DFT results

crystal, symmetry, system, functional, remark, result, observed
As1 Ga3 P1 Sb1, P3m1, -, GGA-PBEsol, -, ΔHf -0.23 eV atom⁻¹, -
ordered Cd₀.₅Hg₀.₅S₀.₅Te₀.₅, Cm, -, r²SCAN+D4, -, V/N 30.1 Å3/atom, -
alpha-cristobalite silica(001), P4₁2₁2, 5.2 Å slab, DFT-LDA, -, specific surface energy 2.37 J/m2, "SiO2 (amorphous): mean surface energy = 0.259 J/m² (296 K, heat of solution)"
Al5 Ga2, R3̄m, -, GGA-PBE, -, lattice parameter a 2.871 angstrom; lattice constant c 50.03 angstrom, -
scheelite-type CaMoO4, I41/a, "(001) surface, 11.3 Å film", GGA-PBEsol, -, CBM depth below vacuum 4.12 eV, -
zinc-blende SiGe, F-43m, "(110) surface, 7.9 Å film, hydrogen-capped", PW91, -, CBM depth below vacuum 3.39 eV, -
copper(110), Fm3̄m, 5.0 Å slab, DFT-LDA, -, work function Φ 4.82 eV, "work function = 4.45 eV (fcc, (110) face)"
ordered InTe₀.₂₅Se₀.₅S₀.₂₅, P3m1, "Al atom occupying an In lattice site (site 2 of 4), 1 of 16 replaced", PBE+D3(BJ), -, substitutional energy -0.30 eV, -
sudovikovite (platinum diselenide), -, "Nb atom occupying a Pt lattice site, 1 of 9 replaced", rev-vdW-DF2, -, lattice parameter a 3.739 angstrom; lattice constant c 5.244 angstrom; mean dopant-site bond length (CN = 6) 2.615 angstrom; lattice volume change on a per-atom basis 2.238 %, -
S4 Ta1 W1, P6̄m2, "P atom occupying a S lattice site (next to 3 Ta), 1 of 16 replaced", rev-vdW-DF2, -, lattice parameter a 3.247 angstrom; lattice constant c 12.27 angstrom; mean dopant-site bond length (CN = 3) 2.461 angstrom; lattice volume change on a per-atom basis 0.090 %, -
HfTaO4, P4/mmm, "(101) surface, 8.6 Å film", GGA-PBEsol, -, work function Φ 3.34 eV, -
pyrite-type nickel disulfide, Pa3̄, "Pt atom occupying a Ni lattice site, 1 of 8 replaced", SCAN, doubtful: it includes the strain energy of another functional's geometry, substitutional energy -1.68 eV, -